crystal & space group & case & functional & remark & displacement of the F atom from the nearest ideal Ni lattice site [Å] \\
\hline
nickel monoaluminide & Pm-3m & F at a vacancy of Ni near Ni on Al's site & DFT (r2SCAN) & another form has nearly the same energy & 0.76 \\